First-principles data

Be3HgTe4 (P-43m), +1.5% biaxial strain in the (110) plane | DFT (LDA) (remark: doubtful) | static dielectric constant: 11.4
KNbS3 (R-3) | r2SCAN+D3(BJ) | static dielectric constant: 12.5
Mg2CdZnSe4 (I-42m) | DFT (r2SCAN) | static dielectric constant: 8.1
CsH$_{2}$As (C2) | r2SCAN+D4 | static dielectric constant: 8.5